Simulation summary

HSE gives a random alloy of PbHf0.25Zr0.75O3 (Pbam) a theoretical band gap E_g of 3.85 eV.
HSE gives a random alloy of Fe0.125Ga0.875P (F-43m) (remark: HSE06's gap comes out narrower than the semilocal one, so one of them is wrong) a theoretical band gap E_g of 0.00 eV.
HSE gives a random alloy of Y0.754Sc0.246N (Fm-3m) a theoretical band gap E_g of 1.08 eV.
r²SCAN predicts that UAl4 (uranium tetraaluminide) (Imma) has a theoretical band gap E_g of 0.00 eV.
HSE predicts that a random alloy of Zn0.625Mg0.375Se (P63mc) has a theoretical band gap E_g of 2.88 eV.
HSE predicts that a random alloy of SrSn0.875Zr0.125O3 (I4/mcm) (remark: The cell didn't keep the structure that is given, since the atoms of one kind of site moved 0.38 Å together and its atoms lie 0.29 Å (rms) from their sites, so its values are those of a distorted form) has a theoretical band gap E_g of 3.91 eV.
r2SCAN+rVV10 predicts that BiF5 (bismuth pentafluoride) (I4/m) has a theoretical band gap E_g of 2.74 eV.
r2SCAN+rVV10 gives AgSbO(SeO3)2 (Cmcm) a theoretical band gap E_g of 2.18 eV.
r2SCAN+rVV10 predicts that MnTaS4 (P2/m) has a theoretical band gap E_g of 0.00 eV.
r2SCAN+rVV10 predicts that TiTe3 (titanium tritelluride) (Cmcm) has a theoretical band gap E_g of 0.00 eV.
HSE gives a random alloy of Lu2Ti0.2Sn1.8O7 (Fd-3m) a theoretical band gap E_g of 4.63 eV.
r2SCAN+rVV10 predicts that SbPS (P1) has a theoretical band gap E_g of 1.17 eV.